DFT results

When the band of the B-O stretch of O bonded to B and Si (mixed with the B-O stretch of O bonded to B and Hf; one mode per cell) at the reacting site after the step B-O-H* + HfCl4 → B-O-HfCl3* + HCl (earlier: BCl3 binds at O-H and loses Cl as HCl, then H2O replaces the grafted group's Cl with OH, releasing HCl (twice)) on α-cristobalite SiO2(101) with 4.9 single silanols per nm² (1.6 nm² cell) is calculated with r²SCAN+rVV10 (remark: such values missed their lab check in r2SCAN+rVV10; the product may have lower forms), the wave number (harmonic) is 1466 1/cm and the ω_harm (D in place of H) is 1462 1/cm.